DFT results

We ran r2SCAN on VSiB (Cmcm) and found that its net magnetic moment μ is 0.00 μB per atom.
When CsPd2P2 (I4/mmm) is calculated with PBEsol, the net magnetic moment μ is 0.00 μB per atom.
When cubic perovskite CsPbBr3 is calculated with r2SCAN+rVV10, the net magnetic moment μ is 0.00 μB per atom.
When LiMgVO4 (Imma) is calculated with r2SCAN, the net magnetic moment μ is 0.00 μB per atom.
When BaMgH4 (Cmcm) is calculated with r2SCAN, the net magnetic moment μ is 0.00 μB per atom.
When BaB3C3 (P-62m) is calculated with r2SCAN, the net magnetic moment μ is 0.00 μB per atom.
When CuSi2P2 (P1) is calculated with r2SCAN, the net magnetic moment μ is 0.00 μB per atom.
When Zn2AlSbTe2 (Imm2) is calculated with r2SCAN+rVV10, the net magnetic moment μ is 0.00 μB per atom.
When CuSn3S8 (P-3m1) is calculated with PBEsol (remark: the magnetic order is undecided), the net magnetic moment μ is 0.08 μB per atom.
When La3PdN (Pnma) is calculated with r2SCAN, the net magnetic moment μ is 0.00 μB per atom.
We ran r2SCAN+rVV10 on Y2C2I (C2/m) and found that its net magnetic moment μ is 0.00 μB per atom.
When cubic perovskite CaNiH3 is calculated with r2SCAN, the net magnetic moment μ is 0.00 μB per atom.